Simulation summary

Q: What does HSE give for CdMn$_{2}$SnO$_{6}$ (R3) (remark: without LO-TO splitting)?
A: The maximum zone-center phonon frequency (no LO-TO splitting) is 633 cm⁻¹.

Task: estimate the GGA-PBEsol result for Ti$_{5}$VAl$_{2}$C$_{4}$ (P$\bar{3}$m1) (remark: without LO-TO splitting).
Answer: maximum zone-center phonon frequency (no LO-TO splitting) 696 cm⁻¹

Task: estimate the HSE result for ordered Zn$_{2}$Ta$_{0.5}$Nb$_{0.5}$N$_{3}$ (C2) (remark: without LO-TO splitting).
Answer: maximum zone-center phonon frequency (no LO-TO splitting) 803 cm⁻¹

Task: estimate the GGA-PBEsol result for Ni$_{2}$Cu$_{3}$ (C2/m) (remark: without LO-TO splitting).
Answer: maximum zone-center phonon frequency (no LO-TO splitting) 263 cm⁻¹